{"compound": "NbVTe2Cl6O2F8", "space_group": "#6", "method": "r²SCAN+rVV10", "shear modulus G [GPa]": 13, "elastic modulus [GPa]": 33}
{"compound": "VW2Se2S2", "space_group": "#2", "method": "r²SCAN+rVV10", "shear modulus G [GPa]": 70, "elastic modulus [GPa]": 170}
{"compound": "ThBiSb", "space_group": "#62", "method": "r²SCAN+rVV10", "shear modulus G [GPa]": 43, "elastic modulus [GPa]": 108}
{"compound": "Ca2Re8BeB7", "space_group": "#1", "method": "GGA-PBEsol", "shear modulus G [GPa]": 126, "elastic modulus [GPa]": 323}
{"compound": "AgAuI2", "space_group": "Cc", "method": "r²SCAN", "shear modulus G [GPa]": 5, "elastic modulus [GPa]": 12}
{"compound": "vanadium dioxyfluoride", "space_group": "#25", "method": "r²SCAN+U", "shear modulus G [GPa]": 20, "elastic modulus [GPa]": 53}
{"compound": "Ge4MoO11", "space_group": "#2", "method": "GGA-PBEsol", "shear modulus G [GPa]": 110, "elastic modulus [GPa]": 274}
{"compound": "calcium neptunate", "space_group": "#65", "method": "r²SCAN+U", "shear modulus G [GPa]": 45, "elastic modulus [GPa]": 119}
{"compound": "ScHf2Ti3CuTe2", "space_group": "#38", "method": "r²SCAN+rVV10", "shear modulus G [GPa]": 65, "elastic modulus [GPa]": 165}
{"compound": "Si3C4", "space_group": "#33", "method": "r²SCAN", "shear modulus G [GPa]": 36, "elastic modulus [GPa]": 95}
{"compound": "RbCrVO3F3", "space_group": "#9", "method": "r²SCAN+U", "shear modulus G [GPa]": 37, "elastic modulus [GPa]": 95}
{"compound": "Mo3Al2Ge4", "space_group": "#5", "method": "r²SCAN", "shear modulus G [GPa]": 127, "elastic modulus [GPa]": 308}
{"compound": "B2AsP", "space_group": "#122", "method": "r²SCAN", "shear modulus G [GPa]": 155, "elastic modulus [GPa]": 349}
{"compound": "Nb7V2O10", "space_group": "#123", "method": "r²SCAN+U", "shear modulus G [GPa]": 121, "elastic modulus [GPa]": 310}
{"compound": "Ge3SiTe6", "space_group": "#1", "method": "r²SCAN+rVV10", "shear modulus G [GPa]": 10, "elastic modulus [GPa]": 25}
{"compound": "Pt3Ga3Si4", "space_group": "Im-3m", "method": "r²SCAN", "shear modulus G [GPa]": 75, "elastic modulus [GPa]": 194}
{"compound": "CsLiCu2Se3", "space_group": "#131", "method": "r²SCAN", "shear modulus G [GPa]": 13, "elastic modulus [GPa]": 36}
{"compound": "SiOS", "space_group": "#19", "method": "r²SCAN+D4", "shear modulus G [GPa]": 29, "elastic modulus [GPa]": 69}
{"compound": "MgAg4", "space_group": "#87", "method": "r²SCAN", "shear modulus G [GPa]": 30, "elastic modulus [GPa]": 81}
{"compound": "Sc3BN", "space_group": "#63", "method": "r²SCAN", "shear modulus G [GPa]": 86, "elastic modulus [GPa]": 210}
{"compound": "CsAg3Hg2SnAs4Se12", "space_group": "P1", "method": "r²SCAN+rVV10", "shear modulus G [GPa]": 9, "elastic modulus [GPa]": 25}
{"compound": "Cs2TiMo3O12", "space_group": "#150", "method": "r²SCAN", "shear modulus G [GPa]": 6, "elastic modulus [GPa]": 17}
{"compound": "BiMgSbTeO8", "space_group": "#5", "method": "r²SCAN", "shear modulus G [GPa]": 80, "elastic modulus [GPa]": 199}
{"compound": "ZrRhSi", "space_group": "#189", "method": "GGA-PBEsol", "shear modulus G [GPa]": 96, "elastic modulus [GPa]": 247}